Simulation summary

Task: estimate the r2SCAN meta-GGA result for Al1 Ga2 Hf2 in Fdd2.
Answer: mean Bader basin volume (Hf) 16.1 Å³, mean Bader basin volume (Ga) 20.9 Å³ and mean Bader basin volume (Al) 13.3 Å³

Task: estimate the HSE06 hybrid DFT result for RbLi2Ga2(BO3)3 in P2/c.
Answer: calculated band gap 5.82 eV

Task: estimate the HSE06 hybrid DFT result for Cl6 In1 K2 Tl3 in C2/m.
Answer: calculated band gap 3.06 eV

Task: estimate the r2SCAN+rVV10 result for Ag2 Ba3 Sb4 in C2/m.
Answer: elastic constant (C44) 15.9 GPa, elastic constant (C55) 18.2 GPa, elastic constant (C66) 18.6 GPa, elastic constant (C15) 0.2 GPa, elastic constant (C25) -14.1 GPa and elastic constant (C35) -3.9 GPa

Task: estimate the r2SCAN+rVV10 result for C5H3BrO2 in P21/c.
Answer: distance to the next valence band 0.00 eV

Q: What does r2SCAN+rVV10 give for La2 Na3 Np1 Te6 in C2/m?
A: The electrons per atom (filled shells, La 5d) is 1.8, the electrons per atom (filled shells, La 4f) is 0.2, the band centre from the valence band top (filled shells, La 4f) is -1.33 eV, the electrons per atom (filled shells, Np 6d) is 1.9, the electrons per atom (filled shells, Np 5f) is 4.2 and the band centre from the valence band top (filled shells, Np 5f) is -0.42 eV.

Task: estimate the r2SCAN meta-GGA result for Co2 Hf1 Mg1 in P4/mmm.
Answer: mean Bader basin volume (Mg) 5.2 Å³, mean Bader basin volume (Hf) 14.4 Å³ and mean Bader basin volume (Co) 19.4 Å³

Task: estimate the r2SCAN meta-GGA result for B1 Gd2 Re2 Si2 in C2/m.
Answer: magnetic moment 2.04 μB per atom